Computed values

crystal & symmetry & system & functional & largest single-site spin moment (m$_{max}$) [μB] \\
\hline
Eu$_{5}$Mn$_{2}$Si$_{6}$ (europium manganese silicide) & R-3m & - & PBE+U & 6.870 \\
SrNi$_{2}$As$_{2}$O$_{8}$ & R-3 & - & r²SCAN & 1.690 \\
BaMn3Cr4O12 & Im-3 & - & r²SCAN & 3.830 \\
Ti3VO8 & C2/m & -0.75% biaxial strain in the (100) plane & PW91+U & 0.964 \\